Calculated properties

At the r2SCAN meta-GGA level, Ba2GeN2 (space group Cmce) (at 300 K) (remark: metallic, and in good metals electrons carry most of the heat; the lattice part leaves out scattering by electrons, so may be too high) shows a lattice thermal conductivity of 1.3 W/(m K), an isotopically pure lattice thermal conductivity of 1.3 W/(m K), a lattice thermal conductivity in 100 nm grains of 1.1 W/(m K), a lattice thermal diffusivity of 0.77 mm²/s, an isochoric heat capacity of 1.64 MJ/(m³ K) and a heat capacity weighted anharmonic linewidth percent of frequency of 4.6.